{"formula": "LuVS4", "sg": "I41/amd", "case": "-2% uniaxial strain along [110]", "xc": "RPBE", "harmonic average of the effective mass of holes over crystal directions [m_e]": 1.214}
{"formula": "Li2TaNbO6", "sg": "Fm-3m", "xc": "SevenNet-l3i5 (machine-learned potential)", "remark": "without LO-TO splitting", "top zone-centre optical mode [cm⁻¹]": 948}
{"formula": "Al4C2Sn", "sg": "R3m", "case": "at a pressure of 4 GPa", "xc": "PBE+D3(BJ)", "relative volume change [%]": -3.989}
{"formula": "SnGe7", "sg": "R3", "case": "(0001) plane strained biaxially by +3.6%", "xc": "PBE", "perpendicular strain ε⊥ along the (0001) normal [%]": -3.289}